* gaseous MoO2FCl, name: chlorofluorodioxomolybdenum: binary-encounter-Bethe (BEB) theory on Hartree-Fock orbitals with an ωB97M-V threshold (remark: not checked against measurements; Hartree-Fock's electronic state may differ from DFT's) total electron impact ionisation cross-section at 15 eV 0.330 Å², total electron impact ionisation cross-section at 20 eV 1.88 Å², total electron impact ionisation cross-section at 30 eV 4.92 Å², total electron impact ionisation cross-section at 50 eV 7.91 Å², total electron impact ionisation cross-section at 70 eV 8.99 Å², total electron impact ionisation cross-section at 100 eV 9.32 Å²
* gaseous SiH4, name: silane: binary-encounter-Bethe (BEB) theory on Hartree-Fock orbitals with an ωB97M-V threshold (remark: not checked against measurements) total electron impact ionisation cross-section at 15 eV 0.789 Å², total electron impact ionisation cross-section at 20 eV 2.19 Å², total electron impact ionisation cross-section at 30 eV 4.03 Å², total electron impact ionisation cross-section at 50 eV 5.11 Å², total electron impact ionisation cross-section at 70 eV 5.12 Å², total electron impact ionisation cross-section at 100 eV 4.73 Å²
* gaseous CH2FCHF2, name: 1,1,2-trifluoroethane: binary-encounter-Bethe (BEB) theory on Hartree-Fock orbitals with an ωB97M-V threshold (remark: not checked against measurements; its ionization threshold is unsure) total electron impact ionisation cross-section at 15 eV 0.128 Å², total electron impact ionisation cross-section at 20 eV 0.760 Å², total electron impact ionisation cross-section at 30 eV 2.82 Å², total electron impact ionisation cross-section at 50 eV 5.30 Å², total electron impact ionisation cross-section at 70 eV 6.36 Å², total electron impact ionisation cross-section at 100 eV 6.84 Å²
* gaseous TiF4(OH2), name: aquatetrafluorotitanium: binary-encounter-Bethe (BEB) theory on Hartree-Fock orbitals with an ωB97M-V threshold (remark: not checked against measurements; Hartree-Fock's electronic state may differ from DFT's) total electron impact ionisation cross-section at 15 eV 0.0482 Å², total electron impact ionisation cross-section at 20 eV 0.690 Å², total electron impact ionisation cross-section at 30 eV 3.30 Å², total electron impact ionisation cross-section at 50 eV 6.24 Å², total electron impact ionisation cross-section at 70 eV 7.61 Å², total electron impact ionisation cross-section at 100 eV 8.36 Å²